| crystal | space group | theory | band-averaged optical absorption energy of the F centre calculated with TD-DFT [eV] | TDDFT transition energy of the lowest F-center sub-band [eV] | F-band splitting from TDDFT [eV] |
|---|---|---|---|---|---|
| Li5ICl4 | R-3m | TDDFT on the F centre (PBE0, in an embedded cluster) | 3.18 | 2.26 | 1.39 |
| Ca2K3Cl7 | I4/mmm | TDDFT on the F centre (PBE0, in an embedded cluster) | 2.26 | 2.13 | 0.39 |
| sodalite-type Al6Ca4O12Te | - | TDDFT on the F centre (PBE0, in an embedded cluster) | 2.42 | 2.421 | 0.00 |